First-principles data

initially unpassivated GaAs(110) with chlorine adsorbed to an areal density of 17.7 atoms/nm² (lateral cell area of 1.35 nm²) was studied in r²SCAN+rVV10 (remark: a rebuilt layer, which a real surface needn't reach; from a provisional projection), where its mean ICOHP of the intact Ga–As back bonds before modification, for surface Ga bonded to 1 Cl of the added atoms equals -4.89 eV and its final-state average ICOHP of the unbroken back bonds to As of surface Ga atoms having 1 added Cl neighbors equals -4.99 eV.